{"compound": "ZnPbF6", "space_group": "R-3", "system": "+3% uniaxial strain along [1-100], other dimensions held", "method": "r2SCAN", "remark": "without LO-TO splitting", "highest-frequency Γ mode without LO–TO splitting [cm^-1]": 544}
{"compound": "Al5Sb3As2", "space_group": "Cm", "system": "+0.75% biaxial strain in the (001) plane", "method": "r2SCAN", "calculated smallest valence-to-conduction band gap at the same k-point [eV]": 1.729}
{"compound": "RuGe2", "space_group": "C2/m", "method": "PBEsol", "B_0 [GPa]": 162}
{"compound": "V2In", "space_group": "I4/mmm", "system": "-3% biaxial strain in the (001) plane", "method": "LDA", "mean atomic volume [Å3/atom]": 14.6}
{"compound": "Mg2CdZnO4", "space_group": "P-4m2", "method": "r2SCAN", "average electron effective mass [m0]": 0.29}
{"compound": "LaCN2Br", "space_group": "#11", "method": "r2SCAN", "mass per unit volume [g/cm3]": 5.045, "mean nearest-neighbour distance [Å]": 1.886, "a-axis length [Å]": 5.396, "b-axis lattice constant [Å]": 4.088, "c lattice constant [Å]": 7.839, "angle β between the conventional lattice vectors a and c [°]": 99.79}
{"compound": "ordered Si0.4375Ge0.5625", "space_group": "#156", "system": "+0.8% uniaxial strain parallel to [0001]", "method": "evGW@r2SCAN", "calculated bandgap [eV]": 0.66}
{"compound": "Cs2LiAg3Cl4I2", "space_group": "#1", "method": "PBEsol", "remark": "doubtful", "harmonic average of the effective mass of holes over crystal directions [m0]": 1.986}
{"compound": "BaLa2Se3", "space_group": "P-3m1", "method": "MS0", "average DOS within approximately ±0.2 eV of the Fermi level [states/eV per atom]": 0.400}
{"compound": "ordered SrTe0.5S0.5", "space_group": "#123", "method": "vdW-DF3-opt1", "mixing energy relative to SrS and SrTe in the Fm-3m structure [meV/atom]": 99.75}
{"compound": "MgGeAs2", "space_group": "I-42d", "system": "at 3 GPa", "method": "HSE06", "mean atomic volume [Å3/atom]": 23.6}
{"compound": "RhRu3", "space_group": "#194", "method": "r2SCAN", "mass per unit volume [g/cm3]": 12.46, "mean nearest-neighbour distance [Å]": 2.645, "a-axis length [Å]": 5.408, "c lattice constant [Å]": 4.273, "mean distance d_avg of the 12 nearest atoms from the Rh site [Å]": 2.676}
{"compound": "AuPb", "space_group": "#11", "method": "PBEsol", "mass per unit volume [g/cm3]": 14.32, "mean nearest-neighbour distance [Å]": 2.917, "a-axis length [Å]": 3.930, "b-axis lattice constant [Å]": 4.304, "c lattice constant [Å]": 5.856, "angle β between the conventional lattice vectors a and c [°]": 108.8}
{"compound": "ordered HgSe0.5Te0.5", "space_group": "#160", "system": "(11-20)-plane biaxial strain: +4.5%, cell clamped out of plane", "method": "PET-OMat-S (machine-learned potential)", "E(ε) − E(0) [meV/atom]": 31.79, "average in-plane stress (σ_xx + σ_yy)/2 (tensile > 0) [GPa]": 2.962}
{"compound": "SrIn2H2", "space_group": "P-3m1", "method": "LDA", "lowest ω_opt(Γ) (< 0 if imaginary) [cm^-1]": 89.14}
{"compound": "Mg4IrAgSn2", "space_group": "#187", "method": "r2SCAN", "formation energy from the elements [eV per atom]": -0.26}
{"compound": "Nb2TaMo", "space_group": "Cmm2", "method": "SCAN", "mean atomic volume [Å3/atom]": 17.2}
{"compound": "Cs2AuCdI", "space_group": "P4/nmm", "method": "PBEsol", "a-axis length [Å]": 5.248, "c lattice constant [Å]": 16.29, "mass per unit volume [g/cm3]": 5.197, "mean nearest-neighbour distance [Å]": 3.320, "minimum first-shell distance around Au [Å]": 2.803, "maximum distance from Au to its first-shell neighbors [Å]": 2.803}
{"compound": "MgBeGe2P4", "space_group": "#82", "system": "using the MgBeSi2P4 cell parameters", "method": "r2SCAN", "remark": "without LO-TO splitting", "highest-frequency Γ mode without LO–TO splitting [cm^-1]": 561}
{"compound": "Sc2NiAs", "space_group": "#38", "method": "PBEsol", "aggregate shear-wave velocity V_S [km s⁻¹]": 3.452, "Debye characteristic temperature from elastic data [K]": 442.6}
{"compound": "KTlS2", "space_group": "#187", "method": "PET-OMat-S (machine-learned potential)", "remark": "without LO-TO splitting", "highest-frequency Γ mode without LO–TO splitting [cm^-1]": 448}
{"compound": "SrCaYAgSe4", "space_group": "#10", "system": "under biaxial strain of -0.8% in the (001) plane", "method": "PBEsol", "mean atomic volume [Å3/atom]": 25.1}
{"compound": "NaRb2TlF6", "space_group": "R-3", "method": "LDA", "remark": "doubtful: it includes the strain energy of another functional's geometry", "formation energy from the elements [eV per atom]": -2.61}
{"compound": "Ta5Sn", "space_group": "#65", "method": "r2SCAN", "mean atomic volume [Å3/atom]": 18.4}